DFT results

## CoFe5Ni2 [P2/m], distant dopant pair
HSE06 results
DOS near EF (about ±0.4 eV): 0.294 states/eV per atom
near-EF spin polarization: -28.34 %
total spin moment per cell: 36.6 μ_B
maximum site-projected spin moment: 3.153 μ_B

## Pd2Cu [I4/mmm]
HISS results
DOS near EF (about ±0.4 eV): 0.395 states/eV per atom

## Ca3Co4Si4 [I-42m]
PBEsol results
DOS near EF (about ±0.4 eV): 0.536 states/eV per atom

## CoNiTiZn [I-4m2], copper replacing cobalt, 1 in every 8 substituted
HSE06 results
DOS near EF (about ±0.4 eV): 0.386 states/eV per atom